First-principles data

MgCdAl4O8 (space group F-43m), neutral Li interstitial, 28-atom cell, from the pure elements
functional: DFT (PBEsol)
remark: doubtful: it includes the strain energy of another functional's geometry
E_f: 2.59 eV